First-principles data

With PBEsol, we obtain for monoclinic CsHS in P21/m (+1% biaxial strain in the (010) plane) (remark: without LO-TO splitting) a top optical phonon of 2568 cm⁻¹. Calculations on trigonal Cs4Sn3PbSb4 in P3m1 with HSE06 (remark: without LO-TO splitting) yield a top optical phonon of 165 cm⁻¹. With HSE06, we obtain for chalcopyrite ZnSiN2 (+3% biaxial strain in the (110) plane) (remark: without LO-TO splitting) a top optical phonon of 865 cm⁻¹. Calculations on tetragonal Ca2CdZnO4 in I-42m with PET-OMat-S (machine-learned potential) (remark: doubtful: it relaxed to a cell whose proportions differ from the given one's by over 8%; without LO-TO splitting) yield a top optical phonon of 467 cm⁻¹. With r2SCAN, we obtain for triclinic MgBi4O8 in P-1 (+2% biaxial strain in the (001) plane, other dimensions held) (remark: without LO-TO splitting) a top optical phonon of 543 cm⁻¹. Calculations on trigonal ZrCo2P2 in P-3m1 (at 3 GPa) with r2SCAN (remark: without LO-TO splitting) yield a top optical phonon of 417 cm⁻¹. With HSE06, we obtain for tetragonal Mn4CP in I422 (remark: doubtful: it relaxed to a cell whose proportions differ from the given one's by over 8%; without LO-TO splitting) a top optical phonon of 397 cm⁻¹. With PBEsol, we obtain for Mg3AlGaO6 in R3m (remark: without LO-TO splitting) a top optical phonon of 695 cm⁻¹. With PBEsol, we obtain for rhombohedral Bi2S3 in R-3c (+0.8% uniaxial strain along [0001]) (remark: without LO-TO splitting) a top optical phonon of 284 cm⁻¹. With r2SCAN, we obtain for tetragonal Mg4CuGa in I422 (+1.5% biaxial strain in the (100) plane) (remark: without LO-TO splitting) a top optical phonon of 274 cm⁻¹. Calculations on orthorhombic YScO3 in Imma with r2SCAN (remark: without LO-TO splitting) yield a top optical phonon of 704 cm⁻¹. Calculations on rhombohedral GePTe3 in R-3 (-3% biaxial strain in the (0001) plane) with PET-OMAD-S+D3(BJ) (machine-learned potential) (remark: without LO-TO splitting) yield a top optical phonon of 292 cm⁻¹. With r2SCAN, we obtain for orthorhombic Zr2Ni2Sn in Cmmm (remark: without LO-TO splitting) a top optical phonon of 251 cm⁻¹. Calculations on cubic AlAsO4 in F-43m with BLYP (remark: without LO-TO splitting) yield a top optical phonon of 1043 cm⁻¹. Calculations on hexagonal NbCuZn in P-6m2 with PBEsol (remark: without LO-TO splitting) yield a top optical phonon of 256 cm⁻¹. With PBEsol, we obtain for In2Al4P3As3 in P3m1 (+2% biaxial strain in the (0001) plane, other dimensions held) (remark: without LO-TO splitting) a top optical phonon of 434 cm⁻¹. Calculations on La2Pd2PSbO2 in P4mm (on the lattice of La2Pd2PAsO2) with r2SCAN (remark: without LO-TO splitting) yield a top optical phonon of 397 cm⁻¹. With MEAM (force field), we obtain for CoPd3 in P4/mmm (+2% biaxial strain in the (001) plane, other dimensions held) (remark: without LO-TO splitting) a top optical phonon of 278 cm⁻¹. Calculations on tetragonal BaGaAlSe4 in P4/nbm (+1.5% biaxial strain in the (001) plane, other dimensions held) with HSE06 (remark: without LO-TO splitting) yield a top optical phonon of 401 cm⁻¹. Calculations on tetragonal La6InAgZn4 in I4/mmm (+1.2% uniaxial strain along [001]) with PET-OMat-S (machine-learned potential) (remark: without LO-TO splitting) yield a top optical phonon of 126 cm⁻¹. With PET-OMAD-S (machine-learned potential), we obtain for tetragonal V2Ru3Zn in P4/mmm (-1.6% uniaxial strain along [001]) (remark: without LO-TO splitting) a top optical phonon of 321 cm⁻¹. Calculations on Zr2Sn in I4/mcm with r2SCAN (remark: without LO-TO splitting) yield a top optical phonon of 253 cm⁻¹. With HSE06, we obtain for tetragonal ScSnTe in P4/nmm (at 4 GPa) (remark: without LO-TO splitting) a top optical phonon of 219 cm⁻¹. Calculations on trigonal Cd2Hg2SSe3 in P3m1 with PBEsol (remark: without LO-TO splitting) yield a top optical phonon of 254 cm⁻¹. With PET-OMAD-S (machine-learned potential), we obtain for rhombohedral In4AlSb5 in R3m (remark: without LO-TO splitting) a top optical phonon of 306 cm⁻¹. Calculations on tetragonal Bi2O2Te in I4/mmm (+1.6% biaxial strain in the (001) plane, other dimensions held) with HSE06 (remark: without LO-TO splitting) yield a top optical phonon of 374 cm⁻¹. Calculations on orthorhombic TiSi3C4 in Amm2 with PET-OMAD-S (machine-learned potential) (remark: without LO-TO splitting) yield a top optical phonon of 802 cm⁻¹. Calculations on cubic CsKGeCl6 in F-43m with HSE06 (remark: without LO-TO splitting) yield a top optical phonon of 312 cm⁻¹. Calculations on cubic La3CoSn in Pm-3m with PBEsol (remark: without LO-TO splitting) yield a top optical phonon of 134 cm⁻¹. With r2SCAN, we obtain for trigonal Ta2TiSiC4 in P3m1 (remark: without LO-TO splitting) a top optical phonon of 727 cm⁻¹. Calculations on orthorhombic Cd3ZnS2Te2 in Pmm2 with optB88-vdW (remark: without LO-TO splitting) yield a top optical phonon of 261 cm⁻¹. With MACE-MPA-0 (machine-learned potential), we obtain for Cd7Sn in Fm-3m (on the lattice of Ag7Sn) (remark: without LO-TO splitting) a top optical phonon of 197 cm⁻¹.